{"compound": "RbTl3Cr2V2Cl12", "space_group": "Pm", "system": "element: Cr", "method": "r2SCAN+U+V (U and V by linear response)", "highest r2SCAN+U+V on-site magnetic moment [Bohr magnetons]": 3.49}
{"compound": "Mo2O5", "space_group": "Pmmn", "system": "element: Mo", "method": "r2SCAN+U+V (U and V by linear response)", "highest r2SCAN+U+V on-site magnetic moment [Bohr magnetons]": 0.40}
{"compound": "monoclinic V₂MnO₃", "space_group": "#12", "system": "element: V", "method": "r2SCAN+U+V (U and V by linear response)", "highest r2SCAN+U+V on-site magnetic moment [Bohr magnetons]": 4.25}